Simulation summary

Within r²SCAN, As substituting for O in baddeleyite-type hafnium(IV) oxide (O site surrounded by 4 Hf atoms averaging 2.20 Å away, m_tot(q = +5) = 0 μB, m_tot(q = +4) = 1 μB, q = +5 not in its ground-state configuration) (remark: it has rearranged away from the named sites; one charge is never the lowest (negative U); an unsure charge correction; such energies were too low in their lab check) is found to have a vertical emission energy if radiative (electron capture at charge +5) of 1.32 eV.